1. tetragonal PdNiRb2F6 in I4/mmm: hybrid DFT (HSE06) total magnetic moment per atom 0.00 μB per atom